DFT results

1. NbRh (space group P4/mmm, #123), Ag substituting for Rh (Ag_Rh), 1 in every 16 substituted: r2SCAN meta-GGA lattice constant a 2.851 Å, lattice constant c 3.872 Å, mean distance from the doped site to its 12 nearest neighbours 2.864 Å, change in volume per atom 0.659 %